1. Co$_2$Pd$_2$Ni$_5$, (100) slab, about 10 Å thick (on the ordered crystal's own axes), with Fe for the outermost Co: r2SCAN net magnetic moment 1.05 μB/atom
2. Pt$_3$Sn$_4$ [R-3m]: BEEF-vdW density of states within about 0.4 eV of the Fermi level 0.364 states/eV per atom
3. ZrCrMo$_5$P$_4$ [Amm2]: r2SCAN density of states within about 0.4 eV of the Fermi level 0.537 states/eV per atom, spin polarisation near the Fermi level 23.38 %, largest spin moment on one atom 2.762 μB
4. HfFePd$_6$ [P6$_3$/mmc], neutral hafnium vacancy (V$_{Hf}$), 32-atom cell, from the pure elements: r2SCAN formation energy 4.39 eV